First-principles data

Formula  Case  Method  Remark  Log10 of the net rate per site in s⁻¹, ignoring competing reactions (150 °C)  Log10 of the net rate per site in s⁻¹, ignoring competing reactions (250 °C)  Log10 of the net rate per site in s⁻¹, ignoring competing reactions (350 °C)  Log10 of the net rate per site in s⁻¹, ignoring competing reactions (450 °C)
SiOCH model surface of methylated a-SiO2 (2.8 Si-CH3/nm², 1.4 OH/nm²)  reaction C4H10O3P* + H2 → BuPO3H2 + H* at a full inhibitor layer of butylphosphonic acid (bound by BuPO3H2 + OH* → PC4H10O3* + H2O; 0.7 per nm²), A = 1.45 nm², P = 10 Pa  transition-state theory on r²SCAN+rVV10  this method missed its lab check on layers' densities and losses; one patch of a glass that a learned potential made; the slab may have a lower form  -17.1  -13.4  -10.9  -9.1